DFT results

We ran PET-OMAD-S (machine-learned potential) on Nb₄Ta₅ in No. 69 and found that its B_0 is 162 GPa.